Simulation summary

formula  case  functional  remark  a_iso(⁹¹Zr) [MHz]
baddeleyite (ZrO₂)  La-vacancy pair (La_Zr–V_O), charge +2, spin 1/2, on the O site with 3 Zr at a mean 2.09 Å, about C1 symmetry, nucleus: Zr with 7 O at 2.07 to 2.22 Å, 4.37 Å from the atom with the most spin  DD-PBE0 on HSE06 geometries  the isotropic part is numerically unsure by about 3 MHz; the isotropic part lacks core polarization  -4.42